DFT (r2SCAN) gives CeCo4B4-type Rh4YB4 a magnetic moment per atom of 0.0 μ_B/atom.
DFT (r2SCAN) gives Tl3Ca7N2 in Cmmm a magnetic moment per atom of 0.0 μ_B/atom.
DFT (r2SCAN) gives NiSc3 in Pnma a magnetic moment per atom of 0.0 μ_B/atom.
HSEsol gives Bi12In20PoSe47 in P1 a magnetic moment per atom of 0.0 μ_B/atom.
DFT (r2SCAN) predicts that Tm2NpO6 in P42/mnm (remark: 4f moments left out; the magnetic order is undecided) has a magnetic moment per atom of 0.0 μ_B/atom.
DFT (r2SCAN) predicts that Cd9Hg2Sr in I4_1/amd has a magnetic moment per atom of 0.0 μ_B/atom.
DFT (r2SCAN) predicts that ZnNi16Y2 in R3m has a magnetic moment per atom of 0.4 μ_B/atom.
r2SCAN+D4 predicts that Hf3S2 in I4/mmm has a magnetic moment per atom of 0.0 μ_B/atom.
DFT (r2SCAN) gives Al6Fe10B in P-31m a magnetic moment per atom of 1.4 μ_B/atom.
DFT (r2SCAN) predicts that La5C2I9 in P-1 has a magnetic moment per atom of 0.0 μ_B/atom.
DFT (r2SCAN) gives In3CuSb2Te2 in P-4m2 a magnetic moment per atom of 0.0 μ_B/atom.
DFT (r2SCAN) gives Au2Mn in I4/mmm (remark: the magnetic order is undecided) a magnetic moment per atom of 1.4 μ_B/atom. Experiment gives Au2Mn (I4/mmm) a saturation moment per atom of 1.16 μB (in a saturating field, field-induced ferromagnetic state, above 20 kOe).
DFT (r2SCAN) gives ZrIrSi in Pnma a magnetic moment per atom of 0.0 μ_B/atom.
DFT (r2SCAN) gives Mg2SrO3 in Immm a magnetic moment per atom of 0.0 μ_B/atom.
DFT (r2SCAN) gives ordered Sc4.5Al1.5N in P4/mmm (remark: the magnetic order is undecided) a magnetic moment per atom of 0.0 μ_B/atom.
r2SCAN+rVV10 gives In2CuY in Cmcm a magnetic moment per atom of 0.0 μ_B/atom.
r2SCAN+rVV10 gives lithium hexafluoroniobate in R-3 a magnetic moment per atom of 0.0 μ_B/atom.
DFT (r2SCAN) gives Sc3ZrO6 in P21/m a magnetic moment per atom of 0.0 μ_B/atom.
hybrid DFT (HSE06) gives Ti2In2O7 in Fd-3m a magnetic moment per atom of 0.0 μ_B/atom.
DFT (r2SCAN) predicts that AlCoV in Cmcm has a magnetic moment per atom of 0.0 μ_B/atom.
hybrid DFT (HSE06) predicts that La8LuSc7O24 in P-1 has a magnetic moment per atom of 0.0 μ_B/atom.
HSEsol gives InBi8Y7Ca8Se32 in C2/m a magnetic moment per atom of 0.0 μ_B/atom.
DFT (r2SCAN) gives Al3RhTa2 in P6_3/mmc a magnetic moment per atom of 0.0 μ_B/atom.
r2SCAN+rVV10 gives Ag8LaTe6 in R-3 a magnetic moment per atom of 0.0 μ_B/atom.
DFT (r2SCAN) gives Pr4SbTe3 in I4/mmm (remark: 4f moments left out) a magnetic moment per atom of 0.0 μ_B/atom.
DFT (r2SCAN) gives Zr4InS8 in R-3m a magnetic moment per atom of 0.0 μ_B/atom.
r2SCAN+rVV10 gives Ga2Sc6O in P-3m1 a magnetic moment per atom of 0.4 μ_B/atom.
DFT (r2SCAN) predicts that NiThSi in I4_1md has a magnetic moment per atom of 0.0 μ_B/atom.
DFT (r2SCAN) predicts that RhNi3Sc4 in Pmmm has a magnetic moment per atom of 0.0 μ_B/atom.
r2SCAN+rVV10 predicts that CdLaCsSe3 in Cmcm has a magnetic moment per atom of 0.0 μ_B/atom.
DFT (r2SCAN) predicts that Ir2Sr3O7 in P2/c has a magnetic moment per atom of 0.0 μ_B/atom.
DFT (r2SCAN) gives AlInMgO4 in Cmcm a magnetic moment per atom of 0.0 μ_B/atom.